1. TiTe2 (Fd-3m), (0 0 1) surface, t_film = 5.4 Å: GGA-PBEsol surface energy 0.42 J/m²